Formula	Symmetry	Method	Plasma frequency [eV]	Rms Fermi velocity [×10⁵ m/s]	Resistivity times mean free path [×10⁻¹⁶ Ω m²]	Lowest plasma frequency [eV]	Highest plasma frequency [eV]	Resistivity times mean free path along best axis [×10⁻¹⁶ Ω m²]
PrRu2B2	Fddd	r2SCAN meta-GGA	2.84	3.33	23.0	2.12	3.19	20.1